Calculated properties

[DFT-HSE06] Rb2CuVS4 in Fddd, (010)-oriented surface, 13.2 Å film: mean distance to the nearest neighbour = 2.447 Å, distance between the film's outermost nuclei = 12.16 Å, shortest distance between two atoms = 2.126 Å
[DFT-r2SCAN] ScPtIn2 in Cmcm, (001)-oriented surface, 3.8 Å film: mean distance to the nearest neighbour = 2.817 Å, distance between the film's outermost nuclei = 3.010 Å, shortest distance between two atoms = 2.804 Å
[DFT-r2SCAN] NiAu4Cu5 in P4/mmm, (110) surface, 8.2 Å film: mean distance to the nearest neighbour = 2.568 Å, distance between the film's outermost nuclei = 6.102 Å, shortest distance between two atoms = 2.353 Å
[DFT-HSE06] imiterite (Ag2HgS2) in P21/c, (010)-oriented surface, 3.9 Å film: mean distance to the nearest neighbour = 2.420 Å, distance between the film's outermost nuclei = 2.254 Å, shortest distance between two atoms = 2.359 Å
[DFT-r2SCAN] Sc2Au2Zn3 in C2/m, (100)-oriented surface, 4.4 Å film: mean distance to the nearest neighbour = 2.570 Å, distance between the film's outermost nuclei = 2.964 Å, shortest distance between two atoms = 2.521 Å
[DFT-r2SCAN] Sc3RhCu2 in P-3m1, (10-10)-oriented surface, 3.9 Å film: mean distance to the nearest neighbour = 2.556 Å, distance between the film's outermost nuclei = 2.962 Å, shortest distance between two atoms = 2.418 Å
[DFT-r2SCAN] LaPdAuIn in R3m, (11-20)-oriented surface, 7.1 Å film: mean distance to the nearest neighbour = 2.846 Å, distance between the film's outermost nuclei = 5.079 Å, shortest distance between two atoms = 2.759 Å
[DFT-PBEsol] LaVN2 in P3121, (10-10)-oriented surface, 11.2 Å film: mean distance to the nearest neighbour = 1.985 Å, distance between the film's outermost nuclei = 10.54 Å, shortest distance between two atoms = 1.719 Å